First-principles data

- MgZnHf2N4 in C2: r²SCANh optical transition energy (median) 7.421 eV
- BaSrGeS4 in P21/m: M11 optical transition energy (median) 12.18 eV
- CdMgZn3O5 in P1, No. 1: hybrid DFT (HSE06) optical transition energy (median) 9.583 eV
- NaHS in Pmc21, No. 26: G0W0+BSE optical transition energy (median) 8.190 eV
- sinoite (Si2N2O): B3LYP optical transition energy (median) 13.08 eV
- Bi2YInO6 in Pc, No. 7: hybrid DFT (HSE06) optical transition energy (median) 7.623 eV
- Na6S2O9 in I4/mmm, Se substituting for O (6-fold site), 1 in 18: DFT-PBEsol optical transition energy (median) 9.859 eV
- GaAlInN3 in Cc, No. 9: evGW@r²SCAN optical transition energy (median) 8.679 eV
- In2AlPSb2 in Pm: TPSSh optical transition energy (median) 4.001 eV
- zincblende ScN in F-43m, No. 216: HLE17 optical transition energy (median) 5.587 eV
- ordered Zn0.25Cd0.75Se in Amm2, No. 38: DFT-PBEsol optical transition energy (median) 4.505 eV, ΔH_mix relative to ZnSe (P42/mnm) and CdSe (P42/mnm) 11.55 meV per atom
- Mg3SnSTe3 in Cm, No. 8: MN15 optical transition energy (median) 5.583 eV
- LaLuO3 in Pnma, No. 62: OFR2 optical transition energy (median) 8.252 eV
- Ag2SnSTe2 in Cmc21, No. 36: hybrid DFT (HSE06) optical transition energy (median) 4.337 eV
- KAsF4 in C2, No. 5: B1WC optical transition energy (median) 12.43 eV
- Yb2O2S in P-3m1: DFT-PBEsol optical transition energy (median) 7.509 eV
- LaCuSO in R3m, No. 160: DFT-PBEsol optical transition energy (median) 5.231 eV, ΔH_mix relative to LaCuO2 (R-3m) and LaCuS2 (R-3m) 31.90 meV per atom
- SnPbTi2O6 in I4mm, No. 107: GW (G₀W₀@HSE06) optical transition energy (median) 7.835 eV
- SrAg2GeS4 in I222, No. 23: evGW0@r²SCAN optical transition energy (median) 6.689 eV
- CsHg2TlTeSe3 in P1: CAM-B3LYP optical transition energy (median) 7.650 eV
- Lu4Te3S2O2 in C2, No. 5: B1WC (remark: doubtful: the k-mesh, or the interpolation on it, may be too coarse) optical transition energy (median) 5.163 eV
- Sn2Ge3STe4 in Cm, No. 8: hybrid DFT (HSE06) optical transition energy (median) 2.416 eV
- Ca6SbP5 in P31m, No. 157: hybrid DFT (HSE06) optical transition energy (median) 4.516 eV
- SrBiCuS3 in Cmcm: hybrid DFT (HSE06) optical transition energy (median) 5.638 eV